Q: What does CCSD(T)//ωB97X-D3(BJ) give for the gas-phase ion-pair formation e⁻ + Ga(OEt)2 → Ga(OEt)⁺ + OEt⁻ + e⁻ (remark: not checked against measurements)?
A: The reaction threshold energy from thermochemistry at 0 K is 8.95 eV.